First-principles data

Al5ScN6 in P3m1, neutral N-site vacancy (site 2 of 6), relative to the pure elements, supercell of 48 atoms | PET-OMat-S (machine-learned potential) | ΔEf: 3.52 eV
ZnNi3C in Pm-3m, Li substituting for Zn, on 1 of 8 sublattice sites | r²SCAN+rVV10 | electronic density of states near the Fermi level (within about 0.4 eV): 0.575 states/eV per atom
Al8Pt5Ru3 in Pm-3m | r²SCAN | D_calc: 11.25 g/cc | mean nearest-neighbour distance: 2.610 Å | a: 6.042 Å | average distance d_avg from Ru to the 8 nearest atoms: 2.612 Å | average distance d_avg from Pt to the 8 nearest atoms: 2.619 Å
TiCoGe in Pnma | PET-OMat-S (machine-learned potential) | ΔHf: -0.62 eV/atom